Calculated properties

Task: estimate the DFT (PBEsol) result for MoWRu6Ge8 in R3.
Answer: V/N 14.3 Å3/atom

Task: estimate the SOGGA11 result for phosphorus substituting for tellurium (site 1 of 2) in W$_3$Se$_2$Te$_4$ in P-6m2, hexagonal (1 in 16) (remark: doubtful).
Answer: net μ$_{spin}$ per cell 0.000 μ_B and largest on-site spin moment 0.000 μ_B